First-principles data

MgAu2O4 (#88) by r2SCAN meta-GGA → volume 11.8 Å^3/atom